First-principles data

silicon (Si), interstitial F next to substitutional Pt, charge 0, spin 1/2, about Cs symmetry, nucleus: Si with 4 Si at 2.33 to 2.36 Å, 3.86 Å from the atom with the most spin, mean of 2 alike | PBEsol on HSE06 geometries (remark: not a gapped ground state in this method; sensitive to the k-mesh; the isotropic part lacks core polarization) | A_iso(²⁹Si) -16.3 MHz | b(²⁹Si) (A∥ = a + 2b) -2.02 MHz
4H-silicon carbide, interstitial H next to a Si vacancy, 4H polytype, charge 0, spin 3/2, on the hexagonal site of Si, about C3v symmetry, nucleus: Si with 4 C at 1.88 to 1.89 Å, 4.61 Å from the atom with the most spin, mean of 3 alike | r2SCAN on HSE06 geometries (remark: a state with opposed spins is lower; not HSE06's ground state; the isotropic part lacks core polarization) | A_iso(²⁹Si) -2.09 MHz | b(²⁹Si) (A∥ = a + 2b) -0.49 MHz